First-principles data

With ωB97M-V//r2SCAN+rVV10, we obtain for Cl2 on trimethylsilylated α-cristobalite SiO2(101) (2.4 OSiMe3 and 2.4 OH per nm²) (coverage 0.61 per nm², reacted: split into CH3Cl (with CH3 from the surface, unbound) and Cl (on Si), 1 Cl-Cl bond opened) (remark: not checked against measurements; one of several forms of this termination; other products may be lower) a reactive adsorption energy from the gas (negative if exothermic) of -2.66 eV.